Simulation summary

According to HISS, a (110) thin film of MgScRhPd (≈11 Å thick, Mg → Ag substitution at the outermost Mg sites) has an electronic DOS in a window of about ±0.2 eV centered on the Fermi energy of 0.340 states/eV per atom.